Computed values

crystal, symmetry, functional, enthalpy of formation [eV per atom]
monoclinic AcNaH2F6, C2/c, DFT-r2SCAN, -3.06
hexagonal Mn3YB2, P6/mmm, DFT-r2SCAN, -0.32
triclinic C26H24CuN6O6, P-1, r2SCAN+rVV10, -0.21
tetragonal FeNb4Ge3, I4/mcm, DFT-r2SCAN, -0.46